First-principles data

When C₇H₈Cl₂O₄ (space group #5) is calculated with r2SCAN+rVV10, the energy above hull (E_hull) is 270 meV atom⁻¹, the cohesive energy of the solid is 4.57 eV per atom and the density is 1.64 g/cm^3.
We ran r2SCAN+U+rVV10 on the cadmium iron chloride CdFeCl₄ (space group #82) and found that its separation of the two highest valence bands in the VBM spin channel is 0.94 eV.